{"formula": "hafnium tantalum niobium silicide (Hf2TaNbSi2)", "sg": "Pma2", "case": "2 + 2 superlattice", "xc": "DFT (r2SCAN)", "Nb–neighbour distance averaged over the 15 closest atoms [angstrom]": 3.089}